Ho2O2(CN2) (space group P-3m1) (evaluated at temperature T = 300 K) was studied in r2SCAN, where its lattice thermal conductivity (k_L) equals 9.3 W m-1 K-1, its isotopically pure lattice thermal conductivity equals 9.3 W m-1 K-1, its phonon thermal conductivity for a grain size of 100 nm equals 6.5 W m-1 K-1, its lattice thermal diffusivity α_L equals 4.2 mm²/s, its C_V per unit volume equals 2.20 MJ/(m³ K) and its heat-capacity-weighted anharmonic linewidth-to-frequency ratio in percent equals 1.8.
chalcopyrite BeSnAs2 (space group I-42d) (at 600 K) was studied in r2SCAN, where its lattice thermal conductivity (k_L) equals 11 W m-1 K-1, its isotopically pure lattice thermal conductivity equals 12 W m-1 K-1, its phonon thermal conductivity for a grain size of 100 nm equals 5.3 W m-1 K-1, its lattice thermal diffusivity α_L equals 6.4 mm²/s, its C_V per unit volume equals 1.80 MJ/(m³ K) and its heat-capacity-weighted anharmonic linewidth-to-frequency ratio in percent equals 0.83.
Within r2SCAN+rVV10, Ba3SeS2 (space group P-3m1) (evaluated at temperature T = 600 K) is found to have a lattice thermal conductivity (k_L) of 2.3 W m-1 K-1, an isotopically pure lattice thermal conductivity of 2.3 W m-1 K-1, a phonon thermal conductivity for a grain size of 100 nm of 1.7 W m-1 K-1, a lattice thermal diffusivity α_L of 1.9 mm²/s, a C_V per unit volume of 1.22 MJ/(m³ K) and a heat-capacity-weighted anharmonic linewidth-to-frequency ratio in percent of 4.6.
Within r2SCAN, Ca2Ag3TaO6 (space group C2/m) (evaluated at temperature T = 600 K) is found to have a lattice thermal conductivity (k_L) of 3.4 W m-1 K-1, an isotopically pure lattice thermal conductivity of 3.4 W m-1 K-1, a phonon thermal conductivity for a grain size of 100 nm of 2.5 W m-1 K-1, a lattice thermal diffusivity α_L of 1.3 mm²/s, a C_V per unit volume of 2.56 MJ/(m³ K) and a heat-capacity-weighted anharmonic linewidth-to-frequency ratio in percent of 6.6.
MgGeF6 (space group R-3) (at 600 K) was studied in r2SCAN, where its lattice thermal conductivity (k_L) equals 3.7 W m-1 K-1, its isotopically pure lattice thermal conductivity equals 3.8 W m-1 K-1, its phonon thermal conductivity for a grain size of 100 nm equals 3.3 W m-1 K-1, its lattice thermal diffusivity α_L equals 1.1 mm²/s, its C_V per unit volume equals 3.26 MJ/(m³ K) and its heat-capacity-weighted anharmonic linewidth-to-frequency ratio in percent equals 4.9.
Within r2SCAN, AuOCl (gold oxychloride) (space group R-3) (evaluated at temperature T = 300 K) is found to have an a-axis lattice thermal conductivity of 3.7 W m-1 K-1, a LTC along the b-axis of 3.7 W m-1 K-1 and a lattice thermal conductivity along the c axis of 3.6 W m-1 K-1.
Within r2SCAN, ZrFeIrAl (space group F-43m) (evaluated at temperature T = 600 K) is found to have a lattice thermal conductivity (k_L) of 7.5 W m-1 K-1, an isotopically pure lattice thermal conductivity of 7.6 W m-1 K-1, a phonon thermal conductivity for a grain size of 100 nm of 5.4 W m-1 K-1, a lattice thermal diffusivity α_L of 2.7 mm²/s, a C_V per unit volume of 2.74 MJ/(m³ K) and a heat-capacity-weighted anharmonic linewidth-to-frequency ratio in percent of 0.97.
MgZrO3 (magnesium zirconate) (space group R-3) (evaluated at temperature T = 600 K) was studied in r2SCAN, where its lattice thermal conductivity (k_L) equals 4.3 W m-1 K-1, its isotopically pure lattice thermal conductivity equals 4.3 W m-1 K-1, its phonon thermal conductivity for a grain size of 100 nm equals 3.3 W m-1 K-1, its lattice thermal diffusivity α_L equals 1.3 mm²/s, its C_V per unit volume equals 3.31 MJ/(m³ K) and its heat-capacity-weighted anharmonic linewidth-to-frequency ratio in percent equals 4.4.
Within r2SCAN, Ca3Y2Si3O12 (space group Ia-3d) (at 600 K) is found to have a lattice thermal conductivity (k_L) of 1.9 W m-1 K-1, an isotopically pure lattice thermal conductivity of 1.9 W m-1 K-1, a phonon thermal conductivity for a grain size of 100 nm of 1.8 W m-1 K-1, a lattice thermal diffusivity α_L of 0.62 mm²/s, a C_V per unit volume of 3.02 MJ/(m³ K) and a heat-capacity-weighted anharmonic linewidth-to-frequency ratio in percent of 3.9.
Within r2SCAN, NdEr3S6 (space group P21/m) (at 600 K) is found to have a lattice thermal conductivity (k_L) of 1.8 W m-1 K-1, an isotopically pure lattice thermal conductivity of 1.8 W m-1 K-1, a phonon thermal conductivity for a grain size of 100 nm of 1.4 W m-1 K-1, a lattice thermal diffusivity α_L of 1.0 mm²/s, a C_V per unit volume of 1.75 MJ/(m³ K) and a heat-capacity-weighted anharmonic linewidth-to-frequency ratio in percent of 3.8.
TmCuS2 (space group Pnma) (evaluated at temperature T = 300 K) was studied in r2SCAN, where its a-axis lattice thermal conductivity equals 2.0 W m-1 K-1, its LTC along the b-axis equals 2.6 W m-1 K-1 and its lattice thermal conductivity along the c axis equals 1.9 W m-1 K-1.
AgMgCrF6 (space group P-31c) (evaluated at temperature T = 600 K) was studied in r2SCAN+U, where its a-axis lattice thermal conductivity equals 1.6 W m-1 K-1, its LTC along the b-axis equals 1.6 W m-1 K-1 and its lattice thermal conductivity along the c axis equals 0.70 W m-1 K-1.
MgFe3Cr8O16 (space group P-4m2) (evaluated at temperature T = 600 K) was studied in r2SCAN+U, where its lattice thermal conductivity (k_L) equals 8.4 W m-1 K-1, its isotopically pure lattice thermal conductivity equals 8.4 W m-1 K-1, its phonon thermal conductivity for a grain size of 100 nm equals 5.0 W m-1 K-1, its lattice thermal diffusivity α_L equals 2.3 mm²/s, its C_V per unit volume equals 3.61 MJ/(m³ K) and its heat-capacity-weighted anharmonic linewidth-to-frequency ratio in percent equals 1.8.
Within r2SCAN, Hg3BeS4 (space group I-42m) (evaluated at temperature T = 300 K) is found to have an a-axis lattice thermal conductivity of 0.65 W m-1 K-1, a LTC along the b-axis of 0.65 W m-1 K-1 and a lattice thermal conductivity along the c axis of 0.54 W m-1 K-1.
hexagonal gadolinium oxide (space group P-3m1) (evaluated at temperature T = 600 K) was studied in r2SCAN, where its lattice thermal conductivity (k_L) equals 2.5 W m-1 K-1, its isotopically pure lattice thermal conductivity equals 2.5 W m-1 K-1, its phonon thermal conductivity for a grain size of 100 nm equals 2.2 W m-1 K-1, its lattice thermal diffusivity α_L equals 0.92 mm²/s, its C_V per unit volume equals 2.78 MJ/(m³ K) and its heat-capacity-weighted anharmonic linewidth-to-frequency ratio in percent equals 7.4.
Within r2SCAN+rVV10, Ba3Sn2S7 (space group P2_1/c) (evaluated at temperature T = 300 K) is found to have a lattice thermal conductivity (k_L) of 0.49 W m-1 K-1, an isotopically pure lattice thermal conductivity of 0.49 W m-1 K-1, a phonon thermal conductivity for a grain size of 100 nm of 0.44 W m-1 K-1, a lattice thermal diffusivity α_L of 0.37 mm²/s, a C_V per unit volume of 1.34 MJ/(m³ K) and a heat-capacity-weighted anharmonic linewidth-to-frequency ratio in percent of 4.5.